compound; symmetry; system; method; EA [eV]
Na₂LiPSe₄(100) surface; I4̄, No. 82; 14.2 Å thick; r²SCAN; 3.9